TaTi2Co9 [P-3m1, no. 164] by MACE-MPA-0 (machine-learned potential) (remark: doubtful: the cell and its end members may not have kept one structure) -> ΔE_mix vs. Pm-3m TiCo3 and Pm-3m TaCo3 -2.423 meV atom⁻¹